Formula & Symmetry & Theory & Elastic constant C33 [GPa] & Elastic constant C44 [GPa] \\
\hline
tetragonal Cs$_2$RbTaO$_8$ & I$\bar{4}$2m, No. 121 & r2SCAN & 44.73 & 9.60 \\